compound	system	theory	remark	result
Si₂₈B₂₄N₅₄C₈H₁₀ model of amorphous SiBCN with 8 at.% hydrogen	reaction B-C + NH3 → B-NH2 + H-C of one molecule with one B-C bond, at one 1.72 Å bond picked for a low transition state, with the attacked B bonded to 1 N and 2 C, and the leaving C to 4 B at angles of 87°, 109° and 119° to the bond, with the molecule beside it, before it reacts	r2SCAN+rVV10	the glass is a bond-switching model	Bader charge on the attacked B atom 1.93 e; Bader charge of the leaving carbon -2.40 e; Bader charge of the nitrogen from the molecule -1.44 e; QTAIM charge of the transferred H atom 0.51 e
Si₂₈B₆P₄O₇₅ model of BPSG with three B and two P for every 14 Si	reaction B-O + HCl → B-Cl + H-O of one molecule with one B-O bond, at one 1.37 Å bond picked for a low transition state, with the attacked B bonded to 3 O, and the leaving O to 1 B and 1 Si at an angle of 118° to the bond, before the molecule comes	r2SCAN+rVV10	the glass is a bond-switching model	Bader charge on the attacked B atom 2.41 e; Bader charge of the leaving oxygen -1.61 e
Si₃₀B₈O₇₂ model of borosilicate glass with four B for every 15 Si	reaction B-O + HF → B-F + H-O of one molecule with one B-O bond, at one 1.37 Å bond picked for a low transition state, with the attacked B bonded to 3 O, and the leaving O to 1 B and 1 Si at an angle of 124° to the bond, with the molecule beside it, before it reacts	r2SCAN+rVV10	the glass is a bond-switching model	Bader charge on the attacked B atom 2.44 e; Bader charge of the leaving oxygen -1.62 e; Bader charge of the fluorine from the molecule -0.80 e; QTAIM charge of the transferred H atom 0.76 e
threefold-coordinated (sp²) amorphous BN	reaction B-N + NH3 → B-NH2 + H-N of one molecule with one B-N bond, at one 1.48 Å bond picked for a low transition state, with the attacked B bonded to 3 N, and the leaving N to 3 B at angles of 102° and 143° to the bond, before the molecule comes	r2SCAN+rVV10	the glass is a bond-switching model	Bader charge on the attacked B atom 2.28 e; Bader charge of the leaving nitrogen -2.26 e